| Crystal | Case | Method | Remark | Result |
|---|---|---|---|---|
| amorphous SiOₓ with x = 1.5 (modelled as Si44O66) | reaction Si-Si + HF → Si-F + H-Si of one molecule with one Si-Si bond, at one 2.34 Å bond picked as typical, with the attacked Si bonded to 2 O and 2 Si, and the leaving Si to 4 Si at angles of 96°, 97° and 104° to the bond, in the product | r2SCAN+rVV10 | the glass is a bond-switching model | separation between the attacked Si and the departing Si 3.55 Å; distance between the attacked Si and the F of the molecule 1.62 Å; internuclear distance r from the transferred H to the F of the attacking molecule 4.06 Å; distance between the leaving-group silicon and the transferring hydrogen 1.50 Å |
| a-SiC:H with 42 at.% H (modeled as Si<sub>40</sub>C<sub>44</sub>H<sub>60</sub>) | reaction Si-Si + HCl → Si-Cl + H-Si of one molecule with one Si-Si bond, at one 2.4 Å bond picked for a low transition state, with the attacked Si bonded to 3 C and 1 Si, and the leaving Si to 3 C and 1 Si at angles of 96°, 101° and 118° to the bond, in the product | r2SCAN+rVV10 | the glass is a bond-switching model; other bonds change too | separation between the attacked Si and the departing Si 3.07 Å; distance between the attacked Si and the Cl of the molecule 2.46 Å; internuclear distance r from the transferred H to the Cl of the attacking molecule 2.46 Å; distance between the leaving-group silicon and the transferring hydrogen 1.55 Å |